Simulation summary

Task: estimate the GAM result for S substituting for N (S_N) (6-fold site) in BFN2Sr2 (Pnma, No. 62) (on 1 of 16 sublattice sites).
Answer: total spin magnetic moment of the cell 0.999 μ_B and largest single-site spin moment (m_max) 0.225 μ_B

Q: What does DFT-r2SCAN give for a neutral Mn vacancy in MnO2 (Fd-3m) (24-atom cell) (remark: not the ground state)?
A: The total spin magnetic moment of the cell is 17 μ_B and the largest single-site spin moment (m_max) is 2.672 μ_B.

Q: What does DFT-PBEsol give for Ag substituting for Zr (Ag_Zr) in zirconium dioxide (ZrO2) (P4_2/nmc, No. 137) (Ag doping level: 12.5%)?
A: The total spin magnetic moment of the cell is 1 μ_B and the largest single-site spin moment (m_max) is 0.275 μ_B.

Task: estimate the TM result for As substituting for P (As_P) in H2MnPCO6 (C2/m, No. 12) (on 1 of 4 sublattice sites).
Answer: total spin magnetic moment of the cell 20 μ_B and largest single-site spin moment (m_max) 4.541 μ_B